First-principles data

Crystal  Space group  Case  Theory  Remark  Result
H_i in a-In-Ga-Zn-O (In:Ga:Zn = 1:3:2)  -  charge state +1, present as –OH, cation shell of O: Zn (2.03 Å), In (2.22 Å), Ga (2.27 Å), second O neighbor of H at 1.85 Å  r²SCAN  a learned potential made the glass; this method's wavenumbers just missed their lab check  ω(O-H), harmonic stretch 3493 1/cm; d(O–H) 0.975 Å; net atomic charge of H from Bader analysis 0.58 e
wet-etch step in which water, with the help of H3PO4(aq), cleaves the B-O bond of BF2-OSi(OH)3 (model cluster for borosilicate glass)  -  explicit solvation by 3 further H2O, 1 mol dm⁻³ etchant, by an associative mechanism  PBE0-D3(BJ)/SMD//B3LYP-D4  this method missed its lab check; the change with temperature is unreliable  per-bond log10 TST rate (rate in s⁻¹) for 1 M etchant at T = 80 °C 6.4; per-bond log10 TST rate (rate in s⁻¹) for 1 M etchant at T = 160 °C 7.8
clean (10-10) facet of AlN  -  etch step *AlCl + HCl(g) → *AlCl-Cl + H (on 1 N) (HCl splitting its H-Cl bond; once the site has reacted with 1 HCl), A_cell = 0.93 nm²  r²SCAN+rVV10  not checked against measurements; a barrierless path may exist; a higher saddle may lie on the way; other bonds change too; the product isn't quite the equation's; the saddle covers only a later part of the step; the saddle covers only part of the step  backward barrier 0.05 eV
hexagonal Mg2Ni  -  structure optimized with r2SCAN  PBEsol + Boltzmann transport with a constant mean free path  the same calculation in r2SCAN missed its lab check; the mean Hall coefficient's sign depends on the scattering that is assumed  ordinary low-field Hall coefficient R_H for B ∥ a at 295 K (negative for electrons) -1.04 ×10⁻¹⁰ m³/C; low-field ordinary Hall coefficient R_H at 295 K for B ∥ c -2.53 ×10⁻¹⁰ m³/C; directionally averaged low-field Hall coefficient R_0 at T = 295 K -1.54 ×10⁻¹⁰ m³/C
HfO2/SiO2 (both amorphous) between (001)-oriented TiN electrodes with O added at an areal density of 1.7 nm⁻²  -  Hf atom (bonded to 6 O at 2.00 to 2.25 Å; bonded to the added O; 2.9 Å into the amorphous HfO2 from the electrode's outer plane) at interstitial O (2.0 Å into the amorphous HfO2 from the electrode's outer plane) in a stack  LAK ΔSCF on r²SCAN geometries  atoms' shifts narrowly missed their lab check; one small model of the interface; includes a wider rearrangement of the stack; atoms move off their sites; a final state screened by an electron from the metal, up to 1 eV under the poorly screened one; the oxide's binding energies are probably too high  Hf 4f binding-energy shift from gaseous HfF4 (Fermi-level reference for the solid, vacuum-level reference for the gas) -8.12 eV
low-density a-InGaZnO4 (ρ = 5.53 g/cm³)  -  O atom (bonded to 2 In, 1 Ga and 1 Zn; 2.73 Å from the defect) at interstitial H (charge +1; as a hydroxyl; nearest metals Zn at 2.4 Å, Zn at 2.4 Å, Zn at 2.4 Å, Ga at 2.4 Å and In at 2.7 Å)  LAK on r²SCAN geometries  such values missed their lab check; a learned potential made the glass  nuclear quadrupole coupling constant C_Q of ¹⁷O 2.44 MHz
gaseous W(OH)  -  name: hydroxotungsten  CCSD(T)//ωB97X-D3(BJ)  not checked against measurements; a ground state's spin is unsure  vertical ionization potential 7.47 eV; first adiabatic ionization energy 7.43 eV; EA_v 0.76 eV; adiabatic electron affinity 0.91 eV
clean Mo(110) surface  -  pinacolborane adsorbed, in-plane cell area 1.12 nm²  rev-vdW-DF2//r²SCAN+rVV10  this method missed its lab check on desorption  non-dissociative adsorption energy (negative if bound) -1.80 eV
aqueous-phase OH⁻-induced scission of the silicon–oxygen bond in SiF3-OPO(OH)2 (a cluster representing phosphorus-doped silica glass)  -  explicit solvation by 3 further H2O, 1 mol dm⁻³ etchant, by an associative mechanism  LC-ωPBE-D3(BJ)/SMD//B3LYP-D4  this method missed its lab check; the change with temperature is unreliable  per-bond log10 TST rate (rate in s⁻¹) for 1 M etchant at T = 80 °C 8.0
AlH3(N(CH3)3) adsorbed on Al/Ni-terminated NiAl(110) precovered with 12.8 Al per nm²  -  slab cell with a surface area of 0.94 nm²  rev-vdW-DF2  -  net atoms-in-molecules (AIM) charge of the adsorbate -0.52 e; work function change upon adsorption, ΔΦ -1.18 eV; highest harmonic wavenumber of the adsorbate 3050 1/cm
the reaction IrH(PF3)4(g) + 1/2 Si2H6(g) → IrSi(s) + 4 PF3(g) + 2 H2(g)  -  -  ωB97M(2) with measured sublimation enthalpies and rev-vdW-DF2's formation energy of the solid  the same calculation in ωB97M-V missed its lab check  298 K reaction enthalpy 1.47 eV
V3GeC  Cmcm  r2SCAN structure, axes a < c < b  LAK + Boltzmann transport with a constant mean free path  not checked against measurements  transverse ordinary magnetoresistance Δρ/ρ_0 (three-axis mean, B × mean free path = 100 T·nm) 2.2 %; transverse ordinary magnetoresistance Δρ/ρ_0 (three-axis mean, B × mean free path = 1000 T·nm) 48 %; three-axis-averaged longitudinal orbital magnetoresistance at Bλ = 100 T·nm 0.80 %; three-axis-averaged longitudinal orbital magnetoresistance at Bλ = 1000 T·nm 15 %
threefold-coordinated Si atom with one dangling bond and three O neighbours, near the interface between SiO2 and Si(110)  -  4.3 Å into the amorphous SiO2 from interface 2, total charge 0, reaction: Si• + H2 → Si-H + H  RPBE  one path at one site in one model; the reactants have a lower arrangement; no saddle lies above both ends; the same calculation in HSE06 missed its lab check  ΔE‡ (forward) 0.28 eV
interstitial Sb in amorphous Zr61Ni39  -  relaxed from the largest voids, site-averaged  PBEsol on r²SCAN geometries  not checked against measurements; a learned potential made the glass  solution energy relative to bulk Sb -1.17 eV; dissolution energy at the saddle point of the lowest-barrier hop, relative to bulk Sb 0.10 eV
BCl3 adsorbed at the fluorinated (-111) face of monoclinic HfO2, 18.3 F per square nanometre  -  molecular adsorption, coverage 0.76 nm⁻²  r²SCAN+rVV10  not checked against measurements; the surface is metastable, as it has a lower form  binding energy to the surface (negative if bound) -0.44 eV
bare Cu(100) surface  -  ordered monolayer of the phosphonic acid C12H11O3P (R-PO(OH)2 → RPO3H* + ½ H2, R = biphenyl-4-yl), 2-molecule cell, 4.51 molecules/nm²  rev-vdW-DF2  this kind of calculation missed its lab check; such tilts were far too large  average angle between the molecular tails and the surface normal 9.5 °
Hf-alloyed SrTiO3 perovskite with 1 Hf on the Ti sublattice per 4 formula units  -  (001) epilayer on SrRuO3 with no strain relaxation, space group P1, pseudocubic axes chosen so that a ≤ b  LDA  the same calculation in r2SCAN+rVV10 missed its lab check; functionals give different space groups; for one orientation of the dopants; the cell is polar, so this may be a frozen ferroelectric's response; r2SCAN+rVV10 missed a lab check of how strain shifts anatase's soft mode; omits the quantum motion that keeps real SrTiO3 non-polar  soft-mode frequency ω_s in the a direction 84 1/cm; soft-mode wavenumber along b 84 1/cm; soft-mode frequency (E ∥ c) 175 1/cm; soft-mode fraction of the ionic dielectric tensor component ε_ion,aa 0.33; relative contribution of the soft mode to the lattice dielectric constant along b 0.36; Δε_soft/ε_ion along c 0.25
extra zinc atom in fluorosilicate glass (SiOF) with F content of 7%  -  total charge +1, E_F halfway between the band edges, sample mean over cells with the metal at each cell's lowest-energy site  r²SCAN+rVV10 on r²SCAN geometries  not checked against measurements; the glass is a bond-switching model  solution energy relative to bulk Zn 2.08 eV; dissolution energy with respect to a free Zn atom 0.40 eV
polar orthorhombic (Pca21) HfO2 with In on 3.12% of the cation sites and Ta on 3.12% of the cation sites  -  zero stress, single Hf30InTaO64 SQS, single domain, axis 1 ∥ long axis, axis 3 ∥ P (fluorite reference)  PBEsol  not checked against measurements  elastic tensor component C44 90 GPa; elastic tensor component C55 90 GPa; elastic tensor component C66 131 GPa
substitutional N on the O site in amorphous In-Zn-O (In:Zn = 2:1)  -  O site originally coordinated by Zn (1.98 Å) and three In (2.12, 2.12, 2.59 Å), E_F at the CBM, referenced to ½N2 and ½O2  r²SCAN  a learned potential made the glass; not checked against measurements, and a related check on crystals missed; one site in one model; in a larger cell the conduction band may take its electrons  defect formation energy, q = -1 4.55 eV
CoSi  P213  stoichiometric crystal  PBEsol + transition-state theory with r²SCAN vibrations  the same calculation in r2SCAN missed its lab check on diffusion in compounds; a lower path may exist  diffusion activation energy Q at 300 °C for net transport of entire formula units (not tracer diffusion) 4.28 eV; log10[D_f.u. (cm² s⁻¹)] for net mass transport of complete formula units, not tracer diffusion, at 100 °C -58.2; log10[D_f.u. (cm² s⁻¹)] for net mass transport of complete formula units, not tracer diffusion, at 300 °C -38.1; log10[D_f.u. (cm² s⁻¹)] for net mass transport of complete formula units, not tracer diffusion, at 400 °C -32.5
bare W(110) versus amorphous Si3N4 with 4.3 NH2 and 4.3 NH per nm²  -  initial uptake of MoCl5 after the inhibitor diethyl disulfide (100 Pa; a layer with a one-molecule gap in each cell wherever it stays), gas-phase precursor at a pressure of 10 Pa  transition-state theory on optB88-vdW//r²SCAN+rVV10 (no better than guessing on published processes)  r2SCAN+rVV10 missed its lab check on sticking probabilities; first steps on ideal surfaces, not a film's selectivity; one patch of a glass that a learned potential made; the slab has a lower form; this approach missed its lab check on selectivity; uptake on Si3N4 may be too high; uptake on W(110) is rough  log10[uptake rate on W(110) / uptake rate on Si3N4] at 250 °C 0.0; log10[uptake rate on W(110) / uptake rate on Si3N4] at 400 °C 0.0; log10[uptake rate on W(110) / uptake rate on Si3N4] at 550 °C 0.4
the gas-phase dissociative ionization e⁻ + CH3F → CH2F⁺ + H + 2 e⁻  -  -  r²SCAN-D4//ωB97X-D3(BJ)  -  thermochemical threshold at 0 K 13.31 eV
tetragonal (P42/nmc) ZrO2 with Lu on 6.25% of the cation sites and compensating vacancies on 1.56% of the O sites  -  clamped to the polar phase's (001) plane at -2% biaxial strain, in its own lowest orientation, one quasi-random Zr30Lu2O63 cell  PBEsol  not checked against measurements  short lattice constant of the pseudocubic cell 4.960 Å; second-longest pseudocubic lattice parameter 5.117 Å; max(a_pc, b_pc, c_pc) 5.155 Å
isolated slab with 10 metal-atom layers built from bulk P42/nmc ZrO2 in the (112) orientation  -  indexing cell: 3.6 × 3.6 × 5.2 Å, adsorbates: none  one-shot HSE06 on r²SCAN+rVV10 orbitals and geometries  not checked against measurements; the k-mesh can miss a band edge  electron affinity (EA) based on the bulk conduction band edge, averaged over the top and bottom surfaces 1.96 eV
TiC (B1) Σ17[001](410) STGB  -  -  r²SCAN  not checked against measurements  ideal work of separation 2.07 J m-2
polar orthorhombic ZrO2 (space group 29) with a cation-site Ge fraction of 6.25%  -  in-plane lattice fixed to the polar phase's (111) plane at +1% biaxial strain, most stable orientation of this phase, one Zr30Ge2O64 special quasirandom structure  PBEsol  not checked against measurements  total energy relative to the ferroelectric orthorhombic (Pca2_1) film 0.0 meV per formula unit
ordered In0.75Al0.25As  P-43m  Fe substitutional on In, ordered phase of the alloy  HSE06  spin-orbit coupling matters here, and is left out; less sure for a partly filled d or f shell; this method missed its lab check  transition level ε(0/-) measured from the VBM 0.42 eV; transition level ε(0/-) measured down from the CBM 0.62 eV
hafnon (hafnium silicate)  -  N substitutional on O, charge -1, atom: Si with 1 N at 1.64 Å and 3 O at 1.64 to 1.65 Å, 1.6 Å from the defect  PBEsol ΔSCF on r²SCAN geometries  such values missed their lab check; the frozen core may make Si's shifts 10 to 20% too large  ΔBE(Si 2p) vs. defect-free bulk -1.20 eV
inward migration of hydrogen at the Al/Ir-terminated (110) surface of IrAl  -  the most weakly bound atom of an adsorbed layer of 9.8 H atoms/nm² (5 per cell), with the others left on the surface, from its most stable site on the surface to that up to 2.15 Å deep, no tunneling  r²SCAN+rVV10 + harmonic transition-state theory on rescaled rev-vdW-DF2 geometries and vibrations  not checked against measurements; the saddle leads to a state with another adatom moved  log₁₀ k (T = 200 °C, k in s⁻¹) -2.5; log₁₀ k (T = 300 °C, k in s⁻¹) 0.2; log₁₀ k (T = 400 °C, k in s⁻¹) 2.1
gaseous ReO2(OH)⁺  -  doublet, cation of: hydroxodioxorhenium  ωB97X-D3(BJ)  -  charge on the Re atom from Hirshfeld population analysis (HPA) 1.17 e; Hirshfeld charge q per single-atom O ligand on the central Re -0.13 e; OH group charge (Hirshfeld) 0.09 e; Re Hirshfeld spin population 0.91; Hirshfeld ρ_s per terminal O at the central Re 0.02; unpaired spin population on the hydroxyl ligand from Hirshfeld analysis 0.02
GaLuPd  Pnma  at the r2SCAN equilibrium geometry, lattice constants ordered b < a < c  r²SCAN + SOC  -  (ρ₀λ)_a, constant mean free path 11.1 ×10⁻¹⁶ Ω m²; resistivity–mean free path product for transport along b, constant-λ approximation 12.4 ×10⁻¹⁶ Ω m²; ρλ along the c axis at constant λ 23.6 ×10⁻¹⁶ Ω m²; ρ_0λ from the directionally averaged conductivity in the constant-mean-free-path approximation 14.1 ×10⁻¹⁶ Ω m²